vanadium(II) sulfide [P-6m2], neutral B interstitial defect (B_i), calculated in a cell of 36 atoms
functional: PBEsol+DMFT
maximum PM-phase persistent d-shell moment: 0.324 μ_B
maximum equal-time d-shell moment: 1.917 μ_B

PdSrF5 [C2/c]
functional: PBEsol+DMFT
maximum PM-phase persistent d-shell moment: 0.880 μ_B
maximum equal-time d-shell moment: 1.155 μ_B